First-principles data

* reaction MoOCl4(g) + 4/3 NH3(g) → Mo(s) + 1/6 N2(g) + NO(g) + 4 HCl(g): r2SCAN+rVV10//rev-vdW-DF2 (remark: this method missed its lab check, putting depositions too far uphill) electronic energy of reaction 5.48 eV, reaction free energy ΔG(T = 200 °C, pi = 1 bar for each gas) 3.22 eV, reaction free energy ΔG(T = 300 °C, pi = 1 bar for each gas) 2.84 eV, reaction free energy ΔG(T = 400 °C, pi = 1 bar for each gas) 2.46 eV
* reaction 1/2 [RhCl(CO)2]2(g) + 1/3 NH3(g) → Rh(s) + 2 CO(g) + 1/6 N2(g) + HCl(g): optB88-vdW//rev-vdW-DF2 (remark: this method missed its lab check, putting depositions too far uphill) electronic energy of reaction 1.95 eV, reaction free energy ΔG(T = 200 °C, pi = 1 bar for each gas) 0.20 eV, reaction free energy ΔG(T = 300 °C, pi = 1 bar for each gas) -0.12 eV, reaction free energy ΔG(T = 400 °C, pi = 1 bar for each gas) -0.44 eV
* reaction W(CO)6(g) + 9/2 N2H4(g) → W(s) + 6 HCN(g) + 3/2 N2(g) + 6 H2O(g): rev-vdW-DF2 (remark: this method missed its lab check, putting depositions too far uphill) electronic energy of reaction 1.71 eV, reaction free energy ΔG(T = 200 °C, pi = 1 bar for each gas) -4.74 eV, reaction free energy ΔG(T = 300 °C, pi = 1 bar for each gas) -5.91 eV, reaction free energy ΔG(T = 400 °C, pi = 1 bar for each gas) -7.08 eV
* reaction Co(acac)2(g) + 2 SiH3N(CH3)2(g) → CoSi2(s) + 2 HN(CH3)2(g) + 2 CH3CCH(g) + 2 HCHO(g) + 2 CO(g) + 3 H2(g), acac: acetylacetonate: r2SCAN+rVV10//rev-vdW-DF2 (remark: this method missed its lab check, putting depositions too far uphill) electronic energy of reaction 8.50 eV, reaction free energy ΔG(T = 200 °C, pi = 1 bar for each gas) 2.22 eV, reaction free energy ΔG(T = 300 °C, pi = 1 bar for each gas) 1.05 eV, reaction free energy ΔG(T = 400 °C, pi = 1 bar for each gas) -0.11 eV
* the reaction IrF6(g) + Zn(C2H5)2(g) → Ir(s) + Zn(g) + 2 C2H2(g) + 6 HF(g): rev-vdW-DF2 (remark: this method missed its lab check, putting depositions too far uphill) electronic energy of reaction 0.37 eV, reaction free energy ΔG(T = 200 °C, pi = 1 bar for each gas) -4.59 eV, reaction free energy ΔG(T = 300 °C, pi = 1 bar for each gas) -5.55 eV, reaction free energy ΔG(T = 400 °C, pi = 1 bar for each gas) -6.51 eV
* reaction Co(Me-amd)2(g) + 7 CH3CH2OH(g) → Co(s) + 7 CH3CHO(g) + 2 N2(g) + 8 CH4(g), Me-amd: N,N'-dimethylacetamidinate: optB88-vdW//rev-vdW-DF2 (remark: this method missed its lab check, putting depositions too far uphill) electronic energy of reaction -1.39 eV, reaction free energy ΔG(T = 200 °C, pi = 1 bar for each gas) -8.64 eV, reaction free energy ΔG(T = 300 °C, pi = 1 bar for each gas) -9.90 eV, reaction free energy ΔG(T = 400 °C, pi = 1 bar for each gas) -11.15 eV